Crystal & Space group & System & Functional & Remark & Result & expt. \\
\hline
ZrSr$_4$O$_6$ & R-3c & - & rigid-ion Morse (force field) & - & G$_{Hill}$ 33.13 GPa; Young's modulus E in the Hill approximation 86.41 GPa; elastic stiffness coefficient c$_{11}$ 102.5 GPa; elastic stiffness coefficient c$_{12}$ 59.64 GPa; elastic stiffness coefficient c$_{13}$ 43.66 GPa; elastic stiffness coefficient c$_{33}$ 170.7 GPa & - \\
LaGaSc2O6 & R3 & on the lattice of LaGaAl2O6 & DFT (PBE) & - & G$_{Hill}$ 84.40 GPa; Young's modulus E in the Hill approximation 228.8 GPa; elastic stiffness coefficient c$_{11}$ 417.8 GPa; elastic stiffness coefficient c$_{12}$ 248.3 GPa; elastic stiffness coefficient c$_{13}$ 194.3 GPa & - \\
Ni$_2$PtFe & P2/m & - & EAM (force field) & - & G$_{Hill}$ 54.66 GPa; Young's modulus E in the Hill approximation 148.9 GPa & - \\
BAlN$_2$ & P-4m2 & - & DFT-LDA & - & G$_{Hill}$ 192.5 GPa; Young's modulus E in the Hill approximation 469.8 GPa; elastic stiffness coefficient c$_{11}$ 602.5 GPa; elastic stiffness coefficient c$_{12}$ 36.67 GPa; elastic stiffness coefficient c$_{13}$ 177.4 GPa & - \\
PbMgLi$_2$ & P6$_3$/mmc & - & PW91 & - & G$_{Hill}$ 20.23 GPa; Young's modulus E in the Hill approximation 48.60 GPa; elastic stiffness coefficient c$_{11}$ 71.53 GPa; elastic stiffness coefficient c$_{12}$ 25.26 GPa; elastic stiffness coefficient c$_{13}$ 0.42 GPa; elastic stiffness coefficient c$_{33}$ 56.30 GPa & - \\
Si & Ia-3 & - & DFT (PBEsol) & doubtful & G$_{Hill}$ 66.08 GPa; Young's modulus E in the Hill approximation 160.1 GPa; ν (Hill average) 0.211; empirically predicted hardness H$_V$ 9.978 GPa; polycrystalline longitudinal sound velocity 8.350 km/s; transverse elastic wave velocity in the polycrystal 5.053 km/s & Si (Fd-3m): shear modulus 66.2 GPa, Young's modulus 169 GPa (along cantilever length), microindentation hardness 1100 kgf/mm² (293 K, as cast), longitudinal speed of sound 8600 m/s, or 8.6 km/s; Si (diamond, Fd-3m): transverse speed of sound 5845 m/s (298 K); Si (phase not stated): Poisson's ratio 0.22 (single crystal, listed for {111} silicon) \\
Ga$_3$P$_2$Sb & P3m1 & - & PET-OMAD-S (machine-learned potential) & - & G$_{Hill}$ 35.54 GPa; Young's modulus E in the Hill approximation 90.39 GPa; elastic stiffness coefficient c$_{11}$ 115.0 GPa; elastic stiffness coefficient c$_{12}$ 42.72 GPa; elastic stiffness coefficient c$_{13}$ 35.31 GPa; elastic stiffness coefficient c$_{33}$ 137.6 GPa & - \\
Co$_4$N & Pm-3m & - & SevenNet-l3i5 (machine-learned potential) & - & G$_{Hill}$ 46.46 GPa; Young's modulus E in the Hill approximation 129.6 GPa; elastic stiffness coefficient c$_{11}$ 268.6 GPa; elastic stiffness coefficient c$_{12}$ 171.7 GPa; elastic stiffness coefficient c$_{44}$ 45.20 GPa & - \\